Calculated properties

We ran GGA-PBEsol on cubic Cl6NaRb2Sm [Fm-3m] (on the lattice of Cs2NaSmCl6) and found that its magnetic moment is 0.50 Bohr magnetons per atom.

We ran HSE on trigonal B2Hf3N [P-3m1] (+1.2% uniaxial strain along [0001]) and found that its computed VBM–CBM gap is 0.00 eV.